Simulation summary

diffusion Monte Carlo on cohesion (with LDA's fixed nodes, against r2SCAN) predicts that MgTe (F-43m) has a change in cohesive energy on going from DFT to diffusion QMC of 0.07 eV per atom. diffusion Monte Carlo on cohesion (with LDA's fixed nodes, against r2SCAN+rVV10) predicts that NaSrAs (P-62m) has a change in cohesive energy on going from DFT to diffusion QMC of -0.18 eV per atom. diffusion Monte Carlo on cohesion (with LDA's fixed nodes, against r2SCAN) gives CaMg2P2 (P-3m1) a change in cohesive energy on going from DFT to diffusion QMC of -0.16 eV per atom. diffusion Monte Carlo on cohesion (with LDA's fixed nodes, against r2SCAN+rVV10) predicts that MgO (Fm-3m) has a change in cohesive energy on going from DFT to diffusion QMC of -0.22 eV per atom.